Calculated properties

According to r2SCAN+SOC, holes in CdCrO4 in Cmcm has a Seebeck coefficient at 900 K (doping 1e+18 per cm³) of 766 μV/K, a Seebeck coefficient at 900 K (doping 1e+19 per cm³) of 568 μV/K, a Seebeck coefficient at 900 K (doping 1e+20 per cm³) of 373 μV/K and a Seebeck coefficient at 900 K (doping 1e+21 per cm³) of 200 μV/K.
According to HSE06+SOC, electrons in tetragonal ZnGa2Se4 in P-42m has a Seebeck coefficient at 900 K (doping 1e+18 per cm³) of -440 μV/K, a Seebeck coefficient at 900 K (doping 1e+19 per cm³) of -254 μV/K and a Seebeck coefficient at 900 K (doping 1e+20 per cm³) of -135 μV/K.
According to HSE06+SOC, holes in rhombohedral Rb3Sc(OH)6 in R-3c (remark: The holes are so heavy that they may hop rather than move in bands, which the calculation assumes) has a Seebeck coefficient at 900 K (doping 1e+18 per cm³) of 876 μV/K, a Seebeck coefficient at 900 K (doping 1e+19 per cm³) of 678 μV/K, a Seebeck coefficient at 900 K (doping 1e+20 per cm³) of 480 μV/K and a Seebeck coefficient at 900 K (doping 1e+21 per cm³) of 282 μV/K.
According to HSE06+SOC, electrons in tetragonal Sc2P3N7 in P-421m has a Seebeck coefficient at 900 K (doping 1e+18 per cm³) of -640 μV/K, a Seebeck coefficient at 900 K (doping 1e+19 per cm³) of -442 μV/K, a Seebeck coefficient at 900 K (doping 1e+20 per cm³) of -249 μV/K and a Seebeck coefficient at 900 K (doping 1e+21 per cm³) of -87 μV/K.